Computed values

Crystal; Symmetry; Case; Functional; Remark; Result
olivine-type Mg₂GeS₄; -; native Ge interstitial (Geᵢ); HSE; further charges may be stable; "trap level E_t − E_v (4+/2+) 0.55 eV; trap depth E_c − E_t (4+/2+) 2.95 eV; trap level E_t − E_v (2+/0) 2.14 eV; trap depth E_c − E_t (2+/0) 1.35 eV"
AgLaSrSe₂S; Cmcm; N at the Se position (NSe); HSE; further charges may be stable; "trap level E_t − E_v (0/-) 0.45 eV; trap depth E_c − E_t (0/-) 1.86 eV"
MgO; -; N-Ti pair (NO–TiMg); r²SCAN; -; "trap level E_t − E_v (2+/+) -0.30 eV; trap level E_t − E_v (+/0) 3.56 eV; trap level E_t − E_v (0/-) 5.44 eV"
4H-SiC; P63mc; interstitial W; r²SCAN with HSE06 band edges; -; "trap level E_t − E_v (4+/3+) 0.23 eV; trap depth E_c − E_t (4+/3+) 2.91 eV; trap level E_t − E_v (3+/2+) 0.71 eV; trap depth E_c − E_t (3+/2+) 2.43 eV; trap level E_t − E_v (2+/+) 1.37 eV; trap depth E_c − E_t (2+/+) 1.77 eV"
SrS₃; Aea2; F at the S position (FS), site 8b at 0.14 0.17 0.64; HSE; further charges may be stable; "trap level E_t − E_v (0/-) 0.09 eV; trap depth E_c − E_t (0/-) 1.93 eV"
ZrSiO4; I41/amd; N on O's site next to Y on Zr's site; r²SCAN; -; "trap level E_t − E_v (0/-) 1.22 eV; trap level E_t − E_v (-/2-) 2.16 eV"
witherite (BaCO3); Pnma; interstitial Cu; r²SCAN with HSE06 band edges; -; "trap level E_t − E_v (2+/+) 1.03 eV; trap depth E_c − E_t (2+/+) 5.24 eV; trap level E_t − E_v (+/-) 4.58 eV; trap depth E_c − E_t (+/-) 1.70 eV"
rutile TiO₂; P4₂/mnm; F-vacancy pair (FO–VTi); HSE; "sensitive to the host's soft mode; the host may rearrange around F_O–v_Ti(+1); F_O–v_Ti can rearrange into a lower defect"; "trap level E_t − E_v (+/3-) 1.07 eV; trap depth E_c − E_t (+/3-) 2.32 eV"
cubic diamond (C); -; As-Be pair (AsC–BeC); r²SCAN; -; "trap level E_t − E_v (+/0) 1.10 eV; trap level E_t − E_v (0/-) 1.67 eV"
Zn₃P₂S₈; P-4n2; Zn vacancy defect (VZn), site 2a at 0 0 0; r²SCAN with HSE06 band edges; further charges may be stable; "trap level E_t − E_v (-/2-) 1.06 eV; trap depth E_c − E_t (-/2-) 2.39 eV"
olivine-type SnMg₂S₄; -; Sb at the Sn position (SbSn); HSE; -; "trap level E_t − E_v (+/0) 2.04 eV; trap depth E_c − E_t (+/0) 1.20 eV; trap level E_t − E_v (0/-) 2.23 eV; trap depth E_c − E_t (0/-) 1.01 eV"
wurtzite ZnO; P63mc; Rh on Zn's site; DD-RSH-CAM; -; "trap level E_t − E_v (3+/2+) 0.50 eV; trap depth E_c − E_t (3+/2+) 3.42 eV; trap level E_t − E_v (2+/+) 1.62 eV; trap depth E_c − E_t (2+/+) 2.30 eV; trap level E_t − E_v (+/0) 1.74 eV; trap depth E_c − E_t (+/0) 2.18 eV"
Li₄SeO₅; C2/c; Zn at the Li position (ZnLi), site 8f at 0.2 0.34 0.15; r²SCAN with HSE06 band edges; further charges may be stable; "trap level E_t − E_v (+/-) 3.35 eV; trap depth E_c − E_t (+/-) 1.46 eV"
HfO₂; Pca2₁; Ti at the Hf position (TiHf); PBE0; -; "trap level E_t − E_v (+/0) 0.88 eV; trap level E_t − E_v (0/-) 4.11 eV; trap level E_t − E_v (-/2-) 5.61 eV"
Ca2AuSb; Fm-3m; Ge on Sb's site; HSE; -; "trap level E_t − E_v (0/-) 0.00 eV; trap depth E_c − E_t (0/-) 0.36 eV"
Mg2Si2As3P; C2; As vacancy, site 2a at 0 0.7 0; HSE; -; "trap level E_t − E_v (0/-) 0.95 eV; trap depth E_c − E_t (0/-) 0.88 eV"